* GeSi₅ (space group P2/c): hybrid DFT (HSE06) theoretical smallest direct gap 1.076 eV, hole mass (harmonic mean over directions) 0.206 m_e
* Sc3Ga2Al3P8 (space group Cmm2), -1.6% biaxial strain in the (001) plane: DFT (LDA) theoretical smallest direct gap 0.635 eV
* Zn₃STe₂ (space group P3m1), +1% uniaxial strain along [1-100], other dimensions held: AK13 theoretical smallest direct gap 1.392 eV
* ordered Zr₀.₇₅Ti₀.₂₅S₂ (space group R3̄m), at 4 GPa: HSE06+D3 theoretical smallest direct gap 0.771 eV
* Zn₃PbCd₆S₂Te₈ (space group P1): PBE0 theoretical smallest direct gap 2.202 eV
* Zn₂GeTe₄ (space group I4̄2m): PBE0 theoretical smallest direct gap 2.428 eV
* Ge₂H₁₂B₂N₂ (space group P2₁/c): DFT (LDA) theoretical smallest direct gap 3.740 eV
* CaGeBr₆ (space group Fm3̄m), on the lattice of SrGeBr6: GW (G0W0@r2SCAN) theoretical smallest direct gap 2.000 eV
* ordered SnS₀.₅Se₁.₅ (space group Cm): GW (G0W0@HSE06) theoretical smallest direct gap 3.214 eV
* ordered AsSbSe₁.₅Te₁.₅ (space group P2/m): HSE06+D3(BJ) theoretical smallest direct gap 0.413 eV, hole mass (harmonic mean over directions) 0.202 m_e
* AuTaBr6 (space group R-3): mTASK theoretical smallest direct gap 1.395 eV
* AlBiO₃ (space group P3̄m1): hybrid DFT (HSE06) theoretical smallest direct gap 2.664 eV
* C₁₄H₁₀ (space group P2₁): HSEsol theoretical smallest direct gap 3.546 eV
* KCO₂H (space group Cmcm), -2% biaxial strain in the (100) plane: AM05 theoretical smallest direct gap 4.425 eV
* CuAgCdSiSe₂Te₂ (space group P1): vdW-DF-C09 theoretical smallest direct gap 0.358 eV
* Ca₂SnO₄ (space group Pbam), +3% biaxial strain in the (100) plane, other dimensions held: hybrid DFT (HSE06) theoretical smallest direct gap 4.190 eV, mean in-plane stress, positive in tension 8.297 GPa [lab value: unstrained Ca2SnO4 (Pbam): band gap 5.05 eV]
* Mg₂C₃ (space group C2/m): hybrid DFT (HSE06) theoretical smallest direct gap 3.132 eV
* Y₂CN₂O₂ (space group P3̄m1): r2SCAN0 theoretical smallest direct gap 6.166 eV
* NiSe₅SF₂ (space group P1): GW (G0W0@r2SCAN) (remark: doubtful: the step to a band edge, which was taken from another method's bands, may not hold here) theoretical smallest direct gap 1.823 eV
* SbN₃ (space group R3): HSEsol theoretical smallest direct gap 1.623 eV
* LiNiO₆I (space group P312): hybrid DFT (HSE06) theoretical smallest direct gap 3.202 eV, hole mass (harmonic mean over directions) 2.739 m_e
* C₃H₆NSb (space group C2/c): DD-RSH-CAM theoretical smallest direct gap 5.841 eV
* ordered Na₀.₅Li₀.₅PbCl₃ (space group R3), on the lattice of NaLiSn2Cl6: hybrid DFT (HSE06) theoretical smallest direct gap 5.080 eV, hole mass (harmonic mean over directions) 1.606 m_e
* F (space group R3̄m), at 8 GPa: HSE06+D3 (remark: doubtful: two programs disagree under rVV10) theoretical smallest direct gap 5.289 eV, hole mass (harmonic mean over directions) 2.886 m_e
* SnSe (space group I4/m), -0.8% biaxial strain in the (001) plane: hybrid DFT (HSE06) theoretical smallest direct gap 1.745 eV [lab value: unstrained SnSe (Pnma): smallest direct gap 1.3 eV (bulk)]
* ScZn₃AlO₆ (space group R3m), at 1.5 GPa: GW (G0W0@r2SCAN) theoretical smallest direct gap 4.185 eV
* ordered Mg₀.₅Cd₀.₅Se (space group I4̄2d): hybrid DFT (HSE06) theoretical smallest direct gap 2.554 eV, shear modulus (Hill average) 16.91 GPa, Young's modulus (Hill average) 45.58 GPa, elastic constant C11 62.35 GPa, elastic constant C12 43.37 GPa, elastic constant C13 43.31 GPa
* Ba₂LuBiO₆ (space group R3̄): SCAN theoretical smallest direct gap 2.329 eV
* Ga3Se2S (space group P3m1), +0.75% biaxial strain in the (0001) plane: HSE06+D3 (remark: doubtful: the cell may not be fully relaxed) theoretical smallest direct gap 1.709 eV, hole mass (harmonic mean over directions) 0.385 m_e, energy relative to the unstrained cell 1.373 meV/atom, mean in-plane stress, positive in tension 0.811 GPa
* ordered Hg₀.₄Cd₀.₆Te (space group R3m): hybrid DFT (HSE06) theoretical smallest direct gap 0.696 eV
* C₃H₆N₈ (space group P1̄), at 3 GPa: HSE06+D3(BJ) theoretical smallest direct gap 5.263 eV
* InGaCdO4 (space group R3m), on the lattice of InGaZnO4: HSE03 theoretical smallest direct gap 2.439 eV